Simulation summary

Compound & Symmetry & Theory & Result \\
\hline
lanthanum rhodium indium silicide (La3RhIn3Si2) & P-62m & DFT-r2SCAN & mean Bader charge (La) 1.38 e; mean Bader charge (Rh) -1.21 e; mean Bader charge (In) -0.06 e; mean Bader charge (Si) -1.38 e \\
intermetallic Y2PdPtAl4 & Amm2 & DFT-r2SCAN & elastic constant (C44) 50.2 GPa; elastic constant (C55) 63.1 GPa; elastic constant (C66) 95.8 GPa \\
Rb2HfBr4Cl2 & C2/m & r2SCAN+rVV10 & band centre from the valence band top (filled shells, Cl 3p) -1.97 eV \\
intermetallic Mg3Ga2Sn & P4/mmm & DFT-r2SCAN & bulk modulus 52 GPa \\
AlSiPo & R-3m & r2SCAN+rVV10 shifted to the HSE06 gap & calculated onset above band gap 0.86 eV; onset of direct absorption at 10 per μm 2.69 eV; direct absorption at 589 nm 0.81 per μm; efficiency of an ideal solar cell 0.5 μm thick by direct absorption 11.9 % \\
rubidium actinium fluoride (RbAcF4) & P4/mmm & DFT-HSE06 & calculated band gap 8.39 eV \\
chromium tin oxide (CrSnO4) & I-4m2 & r2SCAN+U & calculated band gap 0.00 eV \\
Sr2Ti6O11N2 & Cm & DFT-r2SCAN & formation energy -3.08 eV/atom \\
thallium magnesium bromide (Tl2Mg3Br8) & C2/m & DFT-HSE06 & calculated least direct gap 4.64 eV; calculated band gap with spin-orbit coupling 4.24 eV; calculated least direct gap with spin-orbit coupling 4.24 eV \\
intermetallic BaMg6Zn2 & P4/mmm & DFT-r2SCAN & formation energy -0.10 eV/atom \\
intermetallic La5InSn3 & P63/mcm & DFT-r2SCAN & plasma frequency 2.19 eV; rms Fermi velocity 2.68 ×10⁵ m/s; resistivity times mean free path 31.4 ×10⁻¹⁶ Ω m²; lowest plasma frequency 1.54 eV; highest plasma frequency 3.11 eV; resistivity times mean free path along best axis 16.8 ×10⁻¹⁶ Ω m² \\
sodium lithium titanium fluoride (NaLi2TiF8) & P2/m & DFT-r2SCAN & electron mass (at 8° from [101]) 4.5 m_e; electron mass (at 8° from [10−1]) 42 m_e \\
C2H2CuN3 & P-1 & r2SCAN+rVV10 & electron mass (at 5° from [111]) 1.1 m_e; electron mass (at 6° from [1−10]) 1.8 m_e; electron mass (at 14° from [11−1]) 3.0 m_e \\
americium bromide (AmBr2) & Pnma & r2SCAN+rVV10 shifted to the HSE06 gap & refractive index at 589 nm (along a) 2.19; refractive index at 589 nm (along b) 2.30; refractive index at 589 nm (along c) 2.25 \\
rubidium sodium rhenium oxide (Rb3Na2ReO6) & C2/m & DFT-r2SCAN & energy above hull 37 meV/atom; cohesive energy 4.21 eV/atom; density 4.59 g/cm³; formation energy with spin-orbit coupling -1.788 eV/atom \\
VNi8B2 & C2/m & DFT-r2SCAN & electrons per atom (filled shells, V 3d) 3.9; band centre from the Fermi level (filled shells, V 3d) -2.58 eV; electrons per atom (filled shells, Ni 3d) 8.8; band centre from the Fermi level (filled shells, Ni 3d) -2.15 eV; electrons per atom (filled shells, B 2p) 2.8; band centre from the Fermi level (filled shells, B 2p) -4.69 eV \\
3R-LiTiS2 & R-3m & DFT-r2SCAN & reflectance (450 nm) 27 %; reflectance (550 nm) 23 %; reflectance (633 nm) 18 %; reflectance (650 nm) 18 % \\
C7H8Cu2N16 & P-1 & r2SCAN+rVV10 & mean Bader charge (Cu) 1.11 e; mean Bader charge (C) 0.36 e; mean Bader charge (N) -0.37 e; mean Bader charge (H) 0.14 e \\
cesium tin fluoride (CsSnF3) & Pnma & DFT-r2SCAN & energy above hull 10 meV/atom; cohesive energy 4.02 eV/atom; density 4.58 g/cm³; formation energy with spin-orbit coupling -2.699 eV/atom \\
Y3Ir & Pnma & DFT-r2SCAN & colour CIELAB (L*) 74; colour CIELAB (a*) 3; colour CIELAB (b*) 3; colour CIELAB (C*) 4 \\
NaHg2I5 & P1 & r2SCAN+rVV10 & volume 39.6 Å³/atom \\
potassium barium protactinium sulfide (K3Ba2PaS6) & C2/m & r2SCAN+rVV10 shifted to the HSE06 gap & onset of direct absorption at 1 per μm 3.63 eV; calculated onset above band gap 0.29 eV; onset of direct absorption at 10 per μm 3.68 eV; direct absorption at 589 nm 0.00 per μm; efficiency of an ideal solar cell 0.5 μm thick by direct absorption 1.0 % \\
Fe4CoNi & C2/m & DFT-r2SCAN & mean Bader charge (Fe) 0.16 e; mean Bader charge (Co) -0.23 e; mean Bader charge (Ni) -0.41 e \\
intermetallic TiFeNiIr & Pmmm & DFT-r2SCAN & formation energy -0.49 eV/atom \\
HgBiSb & I4mm & r2SCAN+rVV10 & density 9.72 g/cm³ \\
intermetallic Ti4CuAg & P4/mmm & DFT-r2SCAN & colour CIELAB (L*) 83; colour CIELAB (a*) -3; colour CIELAB (b*) 3; colour CIELAB (C*) 4 \\
mercury cadmium sulfide (HgCdS2) & Pmn21 & r2SCAN+rVV10 & shear modulus 14.5 GPa; Young's modulus 40.3 GPa; Poisson ratio 0.39; density 6.18 g/cm³; hydrostatic bulk modulus 62.2 GPa; universal anisotropy index 0.25 \\
SrPdSn2 & R-3m & DFT-r2SCAN & permittivity at 633 nm (ε1) -0.23; permittivity at 633 nm (ε2) 15 \\
lanthanum magnesium germanide (La3Mg2Ge4) & C2/m & DFT-r2SCAN & electrons per atom (filled shells, La 5d) 2.2; band centre from the Fermi level (filled shells, La 5d) -2.31 eV; electrons per atom (filled shells, La 4f) 0.2; band centre from the Fermi level (filled shells, La 4f) -1.66 eV; electrons per atom (filled shells, Ge 4s) 1.4; band centre from the Fermi level (filled shells, Ge 4s) -8.50 eV \\
intermetallic MnNi2Cu & P4/mmm & DFT-r2SCAN & plasma frequency 5.58 eV; rms Fermi velocity 5.48 ×10⁵ m/s; resistivity times mean free path 10.2 ×10⁻¹⁶ Ω m²; lowest plasma frequency 5.38 eV; highest plasma frequency 5.68 eV; resistivity times mean free path along best axis 9.81 ×10⁻¹⁶ Ω m² \\
potassium sodium protactinium selenide (K3NaPa2Se6) & C2/m & r2SCAN+rVV10 & electron effective mass 17.00 m_e \\
yttrium platinum indium germanide (Y7Pt5In6Ge3) & P-6 & DFT-r2SCAN & mean Bader basin volume (Y) 16.0 Å³; mean Bader basin volume (Pt) 26.9 Å³; mean Bader basin volume (In) 24.8 Å³; mean Bader basin volume (Ge) 22.9 Å³ \\